Calculated properties

monoclinic FeWCl₆ (C2/c, No. 15) by r2SCAN+U+rVV10 → total magnetic moment per atom 0.00 Bohr magnetons per atom
tetragonal GdMg₂Ag₄ (I4/mmm, No. 139) by DFT-r2SCAN → cell volume per atom 19.9 Å3/atom